DFT results

With PBEsol, we obtain for a single Ti adatom on 3% biaxially tensile-strained Rh(111) a nearest Rh neighbor distance in the transition-state geometry of the most favorable hop of 2.19 Å, a hTS of the easiest hop (zero at the clean surface's outermost atom) of 1.57 Å, a q_Bader at the saddle point of the easiest hop of 1.13 e and an absolute value of the Hirshfeld-projected spin moment on the adatom, easiest-hop TS of 0.00 μB.
With r²SCAN, we obtain for monoclinic (P21/c) Hf0.5Zr0.5O2 with Sr on 3.12% of the cation sites and compensating vacancies on 1.56% of the O sites (clamped to the polar phase's (001) plane at -3% biaxial strain, in its own lowest orientation, one quasi-random Zr16Hf15SrO63 cell) (remark: not checked against measurements) an energy difference from the polar Pca2_1 film, E − E_film(Pca2_1) of -31.2 meV per formula unit.